First-principles data

With GGA-PBE, we obtain for a (110)-oriented surface of cubic BeCo [Pm-3m] (11.0 Å thick) a surface energy per unit area of 2.71 J/m2.

Calculations on the (11-20) surface of HfSiC2 [P3m1] (4.9 Å film) with GGA-PBEsol yield a surface energy per unit area of 2.01 J/m2.

Calculations on the (110) surface of zinc-blende TiC [F-43m] (5.0 Å film) with GGA-PBE yield a surface energy per unit area of 2.02 J/m2. Experiment gives TiC (Fm-3m) a mean surface energy of 1.19 J/m² (polycrystal).

With GGA-PBEsol, we obtain for a (001)-oriented surface of orthorhombic AuAg3 [Pmmn] (5.0 Å thick) a surface energy per unit area of 1.01 J/m2.

Calculations on a (11-20)-oriented surface of rhombohedral CoAl [R-3m] (5.4 Å thick) with GGA-PBEsol yield a surface energy per unit area of 2.07 J/m2.

Calculations on a (010)-oriented surface of orthorhombic In2GaP3 [Imm2] (12.1 Å thick) with WC (remark: doubtful: it includes the strain energy of another functional's geometry) yield a surface energy per unit area of 0.72 J/m2.

With revPBE, we obtain for a (100)-oriented surface of monoclinic ZnSiO3 [C2/m] (19.9 Å thick) (remark: doubtful: it includes the strain energy of another functional's geometry) a surface energy per unit area of 1.46 J/m2.

With PET-MAD-S 1.6 (machine-learned potential), we obtain for a (110)-oriented surface of tetragonal HfZrCN [P4/mmm] (4.6 Å thick) a surface energy per unit area of 1.80 J/m2.

With PET-OMAD-S (machine-learned potential), we obtain for a (11-20)-oriented surface of hexagonal Ru3Cu [P-6m2] (8.1 Å thick) a surface energy per unit area of 3.07 J/m2.

Calculations on a (11-20)-oriented surface of rhombohedral CdSnP2 [R3m] (4.2 Å thick) with GGA-PBE yield a surface energy per unit area of 0.36 J/m2.

Calculations on a (001)-oriented surface of body-centered cubic K (15.6 Å thick) with GGA-PBEsol yield a surface energy per unit area of 0.13 J/m2. In experiments on K (bcc, Im-3m), the mean surface energy is 0.149 J/m².

Calculations on a (001)-oriented surface of C49 TiSi2 (7.1 Å thick) with PET-MAD-S 1.6 (machine-learned potential) yield a surface energy per unit area of 1.86 J/m2.

With DFT-LDA, we obtain for the (110) surface of Pt2CdZn [P4/mmm] (8.2 Å film) a surface energy per unit area of 2.08 J/m2.

With GGA-PBEsol, we obtain for a (100)-oriented surface of orthorhombic TiTaSi2 [Immm] (3.5 Å thick) a surface energy per unit area of 2.26 J/m2.

Calculations on a (11-20)-oriented surface of CuPt-ordered In0.5Al0.5P (6.0 Å thick) with GGA-PBEsol yield a surface energy per unit area of 0.84 J/m2.

Calculations on a (11-20)-oriented surface of trigonal AlBN2 [P3m1] (8.6 Å thick) with PET-OMAD-S (machine-learned potential) yield a surface energy per unit area of 0.99 J/m2.

With PET-MAD-S 1.6+D3(BJ) (machine-learned potential), we obtain for the (0001) surface of GaAlO3 [R-3] (17.7 Å film) a surface energy per unit area of 1.47 J/m2.

Calculations on the (001) surface of Ti4VN5 [Immm] (22.2 Å film) with DFT-LDA (remark: doubtful: it includes the strain energy of another functional's geometry) yield a surface energy per unit area of 3.23 J/m2.

With GGA-PBEsol, we obtain for a (11-20)-oriented surface of trigonal NbWCN [P3m1] (4.4 Å thick) a surface energy per unit area of 3.57 J/m2.

Calculations on the (11-20) surface of SrCdZnAs2 [P3m1] (4.3 Å film) with GGA-PBEsol yield a surface energy per unit area of 0.61 J/m2.

With GGA-PBEsol, we obtain for a (11-20)-oriented surface of hexagonal ThAg2 [P6/mmm] (4.8 Å thick) a surface energy per unit area of 1.38 J/m2.

With PBEsol+D3(BJ), we obtain for the (100) surface of θ-Al2Cu [I4/mcm] (12.1 Å film) (remark: doubtful: it includes the strain energy of another functional's geometry) a surface energy per unit area of 2.05 J/m2.

With DFT-LDA, we obtain for a (010)-oriented surface of alpha-CV2 (8.5 Å thick) (remark: doubtful: it includes the strain energy of another functional's geometry) a surface energy per unit area of 3.89 J/m2.

Calculations on a (001)-oriented surface of pyrite-type NiP2 (8.1 Å thick) with WC (remark: doubtful: it includes the strain energy of another functional's geometry) yield a surface energy per unit area of 1.41 J/m2.